First-principles data

## AlNi<sub>5</sub>P (No. 123)
r2SCAN results
calculated band-gap energy: 0.00 eV

## CsRb(SH)(SeH) (P2/c)
r2SCAN+rVV10 results
calculated band-gap energy: 3.53 eV

## Li4Ca4Si2S5 (P-3m1)
HSE06 results
calculated band-gap energy: 1.03 eV

## LiBC (No. 187)
TASK results
calculated band-gap energy: 0.00 eV

## Mg4TeSe3 (R-3m)
G0W0 with spin-orbit coupling results
calculated band-gap energy: 1.68 eV

## CsCuThSe3 (Cmcm)
HSE06 results
calculated band-gap energy: 2.62 eV

## TlMn3Al7SnTe16 (P1)
HSE06 results
calculated band-gap energy: 0.28 eV

## ScGe (P63/mmc)
PBEsol results
calculated band-gap energy: 0.00 eV

## GaCd<sub>7</sub>Si<sub>7</sub>BAs<sub>12</sub>P<sub>4</sub> (No. 1)
B3LYP results
calculated band-gap energy: 1.52 eV

## ZnHgSi<sub>2</sub>As<sub>4</sub> (No. 82)
r2SCAN results
calculated band-gap energy: 1.03 eV

## HgAg<sub>2</sub>GeTeSe<sub>3</sub> (No. 8)
HSE06 results
calculated band-gap energy: 0.39 eV

## Bi2Te3O12 (P-3m1)
HSE06 results
calculated band-gap energy: 4.08 eV

## Zn4In3GaAs4Te4 (P1)
HSE06 results
calculated band-gap energy: 1.29 eV

## Be<sub>4</sub>TeSe<sub>3</sub> (No. 25)
HSE06 with spin-orbit coupling results
calculated band-gap energy: 2.57 eV

## Pd<sub>6</sub>Se (No. 123)
r2SCAN results
calculated band-gap energy: 0.00 eV

## Si<sub>5</sub>O<sub>4</sub>N<sub>4</sub> (No. 26)
r2SCAN results
calculated band-gap energy: 5.51 eV